Simulation summary

Q: What does GGA-PBE give for GeSc2SeTe3 (100) in Imm2, No. 44 (11.6 Å film)?
A: The γ_surf is 0.1 J/m^2.

Q: What does EAM (force field) give for the (110) surface of Ta in Im-3m (11.7 Å film)?
A: The γ_surf is 2.0 J/m^2.
As measured, Ta (bcc, Im-3m) has a mean surface energy of 2.8 J/m².

Task: estimate the PET-OMat-S (machine-learned potential) result for CaGeSi (11-20) in R3m, No. 160 (3.9 Å film).
Answer: γ_surf 0.8 J/m^2

Task: estimate the PET-MAD-S 1.6 (machine-learned potential) result for cubic AlAs (110) (16.2 Å film).
Answer: γ_surf 0.8 J/m^2

Task: estimate the GGA-PBEsol result for Co2PBr (11-20) in P-6m2, No. 187 (6.5 Å film) (remark: doubtful: it includes the strain energy of another functional's geometry).
Answer: γ_surf 1.2 J/m^2

Task: estimate the DFT-LDA result for FeAsS (001) in P21/c, No. 14 (7.8 Å film) (remark: doubtful).
Answer: γ_surf 1.5 J/m^2

Q: What does GGA-PBEsol give for C54-TiSi2 (001) (10.6 Å film)?
A: The γ_surf is 2.1 J/m^2.

Q: What does BLYP give for the (100) surface of ZrO2 in P42/nmc (7.2 Å film) (remark: doubtful: it includes the strain energy of another functional's geometry)?
A: The γ_surf is 0.7 J/m^2.
Experimentally, ZrO2 (tetragonal, P42/nmc) has a mean surface energy of 0.9 J/m² (nanostructure, surface enthalpy, nanocrystalline samples, area from XRD crystallite size, oxide melt solution calorimetry).

Task: estimate the GGA-PBE result for LiAgCo2O4 (010) in C2/m, No. 12 (7.1 Å film) (remark: doubtful: it includes the strain energy of another functional's geometry).
Answer: γ_surf 1.3 J/m^2

Task: estimate the GGA-PBEsol result for TiGeSb (100) in P4/nmm, No. 129 (9.2 Å film).
Answer: γ_surf 1.5 J/m^2

Q: What does PET-OMat-S (machine-learned potential) give for ZnSiN2 (11-20) in R3m, No. 160 (6.2 Å film)?
A: The γ_surf is 1.1 J/m^2.

Q: What does MACE-MPA-0 (machine-learned potential) give for YNi2Ge2 (100) in I4/mmm, No. 139 (6.1 Å film)?
A: The γ_surf is 1.4 J/m^2.

Task: estimate the SevenNet-l3i5 (machine-learned potential) result for the (100) surface of ThMn2Ge2 in I4/mmm (8.0 Å film).
Answer: γ_surf 1.4 J/m^2

Task: estimate the GGA-PBE result for Ca2N (11-20) in R-3m, No. 166 (9.0 Å film).
Answer: γ_surf 0.8 J/m^2

Task: estimate the MACE-MPA-0 (machine-learned potential) result for MgGeO3 (001) in C2/m, No. 12 (6.2 Å film).
Answer: γ_surf 0.6 J/m^2

Task: estimate the GGA-PBE result for Sr2OS (11-20) in R-3m, No. 166 (3.9 Å film).
Answer: γ_surf 0.6 J/m^2

Task: estimate the PET-MAD-S 1.6 (machine-learned potential) result for Zr2TiN3 (10-10) in P-3m1, No. 164 (8.2 Å film).
Answer: γ_surf 2.7 J/m^2

Q: What does DFT-LDA give for the (110) surface of PtNi3 in C2/m (8.8 Å film) (remark: doubtful: it includes the strain energy of another functional's geometry)?
A: The γ_surf is 3.1 J/m^2.

Task: estimate the GGA-PBE result for InAl2N3 (11-20) in P3m1, No. 156 (9.8 Å film).
Answer: γ_surf 1.5 J/m^2

Q: What does GGA-PBEsol give for Ta2TiC3 (001) in Immm, No. 71 (18.8 Å film) (remark: doubtful: it includes the strain energy of another functional's geometry)?
A: The γ_surf is 4.1 J/m^2.

Q: What does GGA-PBEsol give for the (100) surface of TiTaSi4 in C2/m (6.8 Å film)?
A: The γ_surf is 1.7 J/m^2.

Q: What does GGA-PBEsol give for orthorhombic PtSi (100) (8.4 Å film)?
A: The γ_surf is 1.8 J/m^2.

Q: What does GGA-PBEsol give for SrPbF4 (11-20) in R-3m, No. 166 (4.1 Å film)?
A: The γ_surf is 0.3 J/m^2.

Q: What does SevenNet-0 (machine-learned potential) give for the (100) surface of V2SeS in Pmmn (9.6 Å film)?
A: The γ_surf is 0.8 J/m^2.

Task: estimate the GGA-PBEsol result for the (001) surface of In in I4/mmm (6.5 Å film).
Answer: γ_surf 0.5 J/m^2
When In (I4/mmm) is measured, the mean surface energy is 0.674 J/m² (high temperature, near melting point).

Task: estimate the r²SCAN result for AgBiAsI (11-20) in R3m, No. 160 (10.4 Å film) (remark: doubtful: the cells may differ in a second way, such as a distortion that only some of them made, so their differences needn't come from the stated change).
Answer: γ_surf 0.2 J/m^2

Q: What does GGA-PBEsol give for TiMo (010) in Cmmm, No. 65 (11.6 Å film)?
A: The γ_surf is 2.4 J/m^2.

Q: What does GGA-PBEsol give for the (001) surface of MoCo2B4 in Immm (12.4 Å film)?
A: The γ_surf is 2.7 J/m^2.

Task: estimate the GGA-PBE result for the (0001) surface plane of sapphire (Al2O3) (8.7 Å film).
Answer: γ_surf 1.5 J/m^2
In the lab, Al2O3 (R-3c) shows a mean surface energy of 1 J/m² (from equilibrium with liquid nickel, sessile drop).

Q: What does GGA-PBEsol give for Ti2NbCN2 (010) in Imm2, No. 44 (6.4 Å film)?
A: The γ_surf is 1.6 J/m^2.

Task: estimate the GGA-PBEsol result for Sc2S3 (010) in C2/m, No. 12 (21.9 Å film).
Answer: γ_surf 0.6 J/m^2

Task: estimate the r²SCAN result for the (0001) surface of WSiGe in P3212 (11.1 Å film).
Answer: γ_surf 1.6 J/m^2